Calculated properties

MACE-MPA-0 (machine-learned potential) predicts that HfNb2CN2 in P-3m1, trigonal (remark: without LO-TO splitting) has a highest Γ-point phonon frequency of 515 cm-1.
MACE-MPA-0+D3(BJ) (machine-learned potential) gives ordered Cd0.8Hg0.2Te in Imm2, orthorhombic (remark: without LO-TO splitting) a highest Γ-point phonon frequency of 152 cm-1.
PBEsol gives FeTi2S2Se2 in C2/m, monoclinic (remark: without LO-TO splitting) a highest Γ-point phonon frequency of 360 cm-1.
PBEsol predicts that CdZn4Se3Te2 in R3m, rhombohedral (remark: without LO-TO splitting) has a highest Γ-point phonon frequency of 230 cm-1.
PET-MAD-S 1.6 (machine-learned potential) predicts that Cd2PI in P3m1, trigonal (remark: without LO-TO splitting) has a highest Γ-point phonon frequency of 306 cm-1.
PBE predicts that Li4PCl in R-3m, rhombohedral (remark: without LO-TO splitting) has a highest Γ-point phonon frequency of 489 cm-1.
MACE-MPA-0+D3(BJ) (machine-learned potential) gives SrCa3O4 in C2/m (remark: without LO-TO splitting) a highest Γ-point phonon frequency of 464 cm-1.
SevenNet-l3i5 (machine-learned potential) gives W2Mo5 in C2/m (remark: without LO-TO splitting) a highest Γ-point phonon frequency of 204 cm-1.
PBE+D3(BJ) predicts that As4P3Br3 in Cm, monoclinic (remark: without LO-TO splitting) has a highest Γ-point phonon frequency of 368 cm-1.
SevenNet-0 (machine-learned potential) gives In2GaPAs2 in P3m1 (remark: without LO-TO splitting) a highest Γ-point phonon frequency of 333 cm-1.
LDA predicts that Na3Pb2 in Cmmm, orthorhombic (remark: without LO-TO splitting) has a highest Γ-point phonon frequency of 165 cm-1.
PBEsol gives Ti2AgCu in P4mm, tetragonal (remark: without LO-TO splitting) a highest Γ-point phonon frequency of 303 cm-1.
LDA gives ScAlO3 (scandium orthoaluminate) in R3c, rhombohedral (remark: without LO-TO splitting) a highest Γ-point phonon frequency of 719 cm-1.
PET-MAD-S 1.6 (machine-learned potential) gives ordered Zr0.2Ti0.8N in C2/m, monoclinic (remark: without LO-TO splitting) a highest Γ-point phonon frequency of 574 cm-1.
PBE gives PtNiSi in F-43m, cubic (remark: without LO-TO splitting) a highest Γ-point phonon frequency of 355 cm-1.
SevenNet-l3i5 (machine-learned potential) predicts that SrGaAl2As in P3m1 (remark: without LO-TO splitting) has a highest Γ-point phonon frequency of 277 cm-1.
MACE-MPA-0+D3(BJ) (machine-learned potential) predicts that In6Te2Se3S in Cm, monoclinic (remark: without LO-TO splitting) has a highest Γ-point phonon frequency of 263 cm-1.
PET-OMat-S (machine-learned potential) predicts that GaAl2N2As in I-4m2 (remark: without LO-TO splitting) has a highest Γ-point phonon frequency of 577 cm-1.
MACE-MPA-0 (machine-learned potential) gives In3Al2P3As2 in R3m, rhombohedral (remark: without LO-TO splitting) a highest Γ-point phonon frequency of 409 cm-1.
rev-vdW-DF2 predicts that ZrSnS2Se2 in Pm, monoclinic (remark: without LO-TO splitting) has a highest Γ-point phonon frequency of 315 cm-1.
PET-MAD-S 1.6 (machine-learned potential) predicts that GaAlAsSb in R3m, rhombohedral (remark: without LO-TO splitting) has a highest Γ-point phonon frequency of 329 cm-1.
PBE gives B2NP in P3m1, trigonal (remark: without LO-TO splitting) a highest Γ-point phonon frequency of 954 cm-1.
MACE-MPA-0+D3(BJ) (machine-learned potential) gives BiSb3Se6 in Cm, monoclinic (remark: without LO-TO splitting) a highest Γ-point phonon frequency of 204 cm-1.
PBE gives MgHgZnTe3 in P3m1 (remark: without LO-TO splitting) a highest Γ-point phonon frequency of 262 cm-1.
PET-OMAD-S (machine-learned potential) predicts that TiTaC in Imma (remark: without LO-TO splitting) has a highest Γ-point phonon frequency of 740 cm-1.
PBEsol gives Ru2GeSi in P21 (remark: without LO-TO splitting) a highest Γ-point phonon frequency of 435 cm-1.
PBE gives InGaAlAs3 in Imm2, orthorhombic (remark: without LO-TO splitting) a highest Γ-point phonon frequency of 349 cm-1.
SevenNet-l3i5+D3(BJ) (machine-learned potential) gives ZnZrO3 (zinc zirconate) in R3c, rhombohedral (remark: without LO-TO splitting) a highest Γ-point phonon frequency of 721 cm-1.
MACE-MPA-0 (machine-learned potential) predicts that CoNi2Cu2 in I4/mmm, tetragonal (remark: without LO-TO splitting) has a highest Γ-point phonon frequency of 256 cm-1.
MACE-MPA-0 (machine-learned potential) predicts that WGeSi in I4mm (remark: without LO-TO splitting) has a highest Γ-point phonon frequency of 302 cm-1.
PBEsol predicts that RuGeO4 in Cmmm, orthorhombic (remark: without LO-TO splitting) has a highest Γ-point phonon frequency of 780 cm-1.
MEAM (force field) gives Fe4Ni in C2/m (remark: without LO-TO splitting) a highest Γ-point phonon frequency of 277 cm-1.